Calculated properties

Calculations on BiNiSe [F$\bar{4}$3m] with r2SCAN+rVV10 yield a magnetic moment of 0.00 μB per atom.
With DFT-r2SCAN, we obtain for TaNi2 [I4/mmm] a ratio of the second-greatest to the greatest of the three principal plasma energies of 1, a share of sunlight that a flat surface absorbs of 49 %, a transmittance of daylight through a film 10 nm thick of 16 %, a plasmonic quality −ε1/ε2 at 350 nm of 0.30, a reflectance at 350 nm of 61 % and a contrast of the reflectance between polarisations at 350 nm of 3 points.
Calculations on YTa$_{3}$O$_{9}$ [P2$_{1}$/m] with Boltzmann equation in r2SCAN yield a share of the lattice thermal conductivity that is tunnelling between modes at 300 K by the Boltzmann equation in r2SCAN of 10.06 %, a ratio of the best direction's lattice thermal conductivity to the worst's at 300 K by the Boltzmann equation in r2SCAN of 1.86, a lattice thermal conductivity in r2SCAN at 300 K in the worst direction of 4.40 W/(m K), a mean width of the phonons, as a share of their frequency, at 300 K by the Boltzmann equation in r2SCAN of 2.21 % and a mean lattice thermal conductivity at 300 K by the Boltzmann equation in r2SCAN of 5.87 W/(m K).
Calculations on TlV$_{3}$O$_{8}$ [P2$_{1}$/m] with DFT-r2SCAN yield a Debye mean of the sound speeds of 1.77 km/s, a highest sound speed in any direction of 4.55 km/s, a lowest sound speed in any direction of 0.66 km/s, an acoustic impedance of a polycrystal of 16.0 MRayl and a least lattice thermal conductivity at 300 K by Cahill's model of 0.63 W/(m K).
Calculations on Sb$_{3}$OSe$_{3}$ [P6$_{3}$/m] with HSE06, intrinsic part, bands filled at 300 K yield a spin Hall conductivity in HSE06 of 118 ħ/e S/cm and a spin Hall conductivity in HSE06 with the spin along its own flow of 203 ħ/e S/cm.
With DFT-HSE06, we obtain for Sn$_{2}$As$_{2}$Te$_{5}$ [P$\bar{3}$m1] a computed least direct gap of 0.30 eV.
With Boltzmann equation in r2SCAN+U, we obtain for TiV$_{2}$O$_{4}$ [Cmmm] (temperature: 300) (remark: without scattering by spins) a mean lattice thermal conductivity in r2SCAN+U at 300 K of 13.65 W/(m K), a lattice thermal conductivity in its worst direction at 300 K by the Boltzmann equation in r2SCAN+U of 8.73 W/(m K) and a ratio of the best direction's lattice thermal conductivity to the worst's at 300 K by the Boltzmann equation in r2SCAN+U of 2.46.
With DFT-r2SCAN, we obtain for Li2SrZn2Si2 [R-3m] a volume of 18.5 Å³ per atom.
With HSE06, on the structure from r2SCAN+rVV10, we obtain for YSb$_{3}$S$_{6}$ [P2$_{1}$/m] an electronic permittivity in HSE06 of 10.59.
With phonons at Γ and the response to a field (r2SCAN+rVV10), we obtain for tetradymite-type Bi$_{2}$TeSe$_{2}$ a static permittivity, as AMSET was given it of 73.2 and a polar phonon's effective energy of 18 meV.
With DFT-r2SCAN, we obtain for Ni$_{3}$(PO$_{4}$)(P$_{2}$O$_{7}$) [P2$_{1}$/c] a magnetic moment of 0.00 μB per atom.
Calculations on barium yttrium oxide [Pnma] (gap: HSE06, wavelength: 589, thickness: 500) with DFT-r2SCAN yield a computed Kane energy of the transition across the least direct gap of 0.00 eV.
Calculations on ZrSn$_{2}$ [Fddd] with r2SCAN+rVV10 yield a volume of 22.5 Å³ per atom.
With Boltzmann equation in r2SCAN, we obtain for lithium selenogallate [Pna2$_{1}$] a share of the lattice thermal conductivity that is tunnelling between modes at 300 K by the Boltzmann equation in r2SCAN of 1.00 %, a ratio of the best direction's lattice thermal conductivity to the worst's at 300 K by the Boltzmann equation in r2SCAN of 1.19, a lattice thermal conductivity in its worst direction at 300 K by the Boltzmann equation in r2SCAN of 7.11 W/(m K), a mean width of the phonons, as a share of their frequency, at 300 K by the Boltzmann equation in r2SCAN of 1.00 % and a mean lattice thermal conductivity in r2SCAN at 300 K of 7.7 W/(m K).
With r2SCAN+U, we obtain for the (100) surface of CaNiAs2O7 [P-1] a surface energy of 0.37 J/m².
With DFT-r2SCAN, we obtain for a Hf$_{6}$Sn$_{2}$O(100) slab [P4/mnc] a surface energy of 1.64 J/m².